Simulation summary

DFT-r2SCAN run on Au2 Li1 in No. 166, (0001) face finished: work function = 4.26 eV
DFT-HSE06 run on Al1 Mg2 O6 Ta1 in No. 146 finished: calculated band gap = 6.16 eV
r²SCAN+rVV10 run on Li1 Na1 Te1 in No. 129, (201) face finished: surface energy = 0.33 J/m2
phonons alone in r²SCAN, at 300 K run on B8 C1 Hg1 Ti6 in No. 160 finished: mean free path of electrons at 300 K in r2SCAN = 22.8 nm
r²SCAN, for the best-conducting or the mean polarisation run on Ba1 Te4 Y3 in No. 186 (remark: above a zero of ε1 at 1.99 eV that is too damped to count) finished: energy of the lowest plasmon for the best-conducting or the mean polarisation = 14.13 eV
a fit to the RPA's screening (on r²SCAN's bands) run on CaTiO3 (calcium titanium oxide) in No. 161 finished: inverse range of the screening = 1.45 Å⁻¹
DFT-r2SCAN run on Bi2 Hf4 Nb1 Pt1 in No. 140 finished: density = 14.01 g/cm³, energy above competing phases = 42 meV/atom, cohesive energy = 5.71 eV/atom, states at Fermi level = 0.70 per eV per atom
r²SCAN+U run on In2 Mo2 O7 in No. 82 finished: density = 6.68 g/cm³, energy above competing phases = 92 meV/atom